First-principles data

Calculations on Cu₃Mo₂O₁₀ (P2₁/c, #14) with r²SCAN+U yield a bulk modulus of 36 GPa.

Calculations on Ta₃Fe₆ZnGeSb (Imm2, #44) with DFT (r2SCAN) yield a bulk modulus of 166 GPa.

Calculations on MnPtAl2 (P4/mmm) with DFT (r2SCAN) yield a bulk modulus of 125 GPa.

Calculations on BaLaTiNbO₆ (P4̄3m, #215) with DFT (r2SCAN) yield a bulk modulus of 181 GPa.

With DFT (r2SCAN), we obtain for ScNi₂Si₂ (I4/mmm, #139) a bulk modulus of 155 GPa.

With DFT (r2SCAN), we obtain for TaWC₂ (P6₃/mmc, #194) a bulk modulus of 363 GPa.

With DFT (r2SCAN), we obtain for Sc5Sn3 (P63/mcm) a bulk modulus of 77 GPa.

Calculations on silicon pyrophosphate (P2₁, #4) with DFT (r2SCAN) yield a bulk modulus of 111 GPa.

With DFT (r2SCAN), we obtain for Hf3Co4Ru2Sn3 (I4/mmm) a bulk modulus of 182 GPa.

Calculations on SbBr₂Cl₉ (P1̄, #2) with r²SCAN+rVV10 yield a bulk modulus of 13 GPa.

Calculations on Ni7Fe22O40 (C2) with r²SCAN+U yield a bulk modulus of 190 GPa.

With DFT (r2SCAN), we obtain for ilmenite cadmium metastannate a bulk modulus of 152 GPa. When CdSnO3 (phase not stated) is measured, the bulk modulus is 185 GPa.

With DFT (PBEsol), we obtain for Ti₃Nb₂Fe₃Ru₂Sb₅ (Imm2, #44) a bulk modulus of 151 GPa.

Calculations on BaPd₄Sn₁₂ (Im3̄, #204) with DFT (r2SCAN) yield a bulk modulus of 73 GPa.

Calculations on Na₂BaMgI₆ (Pc, #7) with DFT (r2SCAN) yield a bulk modulus of 18 GPa.

With DFT (r2SCAN), we obtain for Sc₃CrC₂N₂ (P6₃/mmc, #194) a bulk modulus of 200 GPa.